Compound; Symmetry; Theory; Volume [Å³/atom]
Ba2Sr2Zn4Si3Ge; I4mm, tetragonal; GAM; 25.0